At the HSE06 hybrid DFT level, rhombohedral CeCmO4 (No. 166) shows a calculated band gap of 0.43 eV.
According to HSE06+D3, Sb2OSeS (P21/m) has a calculated band gap of 0.00 eV.
At the r2SCANh level, monoclinic Na3AgAu2Se3 (No. 12) shows a calculated band gap of 2.78 eV.
According to an optimally tuned hybrid with spin-orbit coupling, orthorhombic Rb3As9P2 (No. 60) has a calculated band gap of 2.65 eV.